DFT results

Calculations on La substituting for Y in YScO3 in Pnma (1 in 8) with HSE06 yield an a-axis length of 5.709 Å, a b of 7.939 Å, a c-axis length of 5.445 Å, a mean dopant–neighbour distance over the 6 closest atoms of 2.471 Å and a volume change per atom of 1.183 %.
With r²SCAN+SOC, we obtain for B replacing S (B_{S}) (next to 1 Ca and 3 Mo) in Chevrel phase CaMo₆S₈ (1 in every 16 substituted) a density of states within about 0.4 eV of the Fermi energy of 0.400 states/eV per atom.